Within RPBE, substitutional Si on the Ga site in zinc-blende GaAs (site fraction 1/16) (remark: doubtful: it includes the strain energy of another functional's geometry) is found to have a substitution energy of 1.47 eV.

Substitutional Ta on the Ti site in ordered Hf0.5Ti0.5C in R-3m (site fraction 1/7) was studied in LAK (remark: doubtful: it includes the strain energy of another functional's geometry), where its substitution energy equals -0.27 eV.

Within DFT (LDA), substitutional Zr on the Ti site in TiCuAl4 in P4/nmm (site fraction 1/4) (remark: doubtful: it includes the strain energy of another functional's geometry) is found to have a substitution energy of -0.18 eV.

Substitutional C on the N site (site 3 of 4) in Sc4In3N7 in C2/m (site fraction 1/14) was studied in DFT (r2SCAN), where its substitution energy equals 3.83 eV.

Within DFT (LDA), substitutional Ta on the Nb site in NbSi3C4 in P3m1 (site fraction 1/4) (remark: doubtful: it includes the strain energy of another functional's geometry) is found to have a substitution energy of -0.35 eV.

Within PET-OMat-S (machine-learned potential), substitutional Pb on the In site (next to 3 As and 1 P) in CuPt-ordered InP0.5As0.5 in R3m (site fraction 1/14) is found to have a substitution energy of 1.00 eV.

Within PET-OMat-S (machine-learned potential), Fe substituting for Co (site 1 of 3) in RuCo5Al6 in P4/mmm (1 in 10) is found to have a substitution energy of 0.48 eV.

Si substituting for Ga in GaAlO3 in R3c (1 in 8) was studied in DFT (PBEsol), where its substitution energy equals 0.61 eV.